Simulation summary

andalusite-type Al<sub>2</sub>GeO<sub>5</sub> / MACE-MPA-0 (machine-learned potential) / ΔE<sub>f</sub> -2.68 eV per atom
Ti3Cr3Si2 (R32) / DFT (PBEsol) / ΔE<sub>f</sub> -0.42 eV per atom
TaIr5 (Cmmm) / vdW-DF2 / ΔE<sub>f</sub> -0.42 eV per atom
monoclinic MgCoZn<sub>12</sub> (C2/m) / HSE06 hybrid DFT (remark: doubtful: it includes the strain energy of another functional's geometry) / ΔE<sub>f</sub> 0.00 eV per atom